* La2PbCl2 (P-3m1): MS0 calculated width of the largest electronic gap close to EF 0.531 eV, calculated energy gap between occupied and unoccupied states 0.531 eV
* orthorhombic BaAl4S7 (Pmn2_1), Se replacing S (site 3 of 4), 1-in-14 replacement: DD-RSH-CAM calculated width of the largest electronic gap close to EF 4.765 eV, calculated energy gap between occupied and unoccupied states 4.765 eV